[PBEsol] ScRhPtSn [I-4m2], +4.5% biaxial strain in (110), no Poisson relaxation: electronic DOS in a window of about ±0.2 eV centered on the Fermi energy = 0.518 states/eV per atom, ⟨vF⟩ = 2.567 10⁵ m/s, elastic strain energy = 75.72 meV/atom, direction-averaged in-plane stress σip (positive for tension) = 14.59 GPa
[LAK] LuScSi [I4/mmm], -2% isotropic strain within the (001) plane: electronic DOS in a window of about ±0.2 eV centered on the Fermi energy = 0.941 states/eV per atom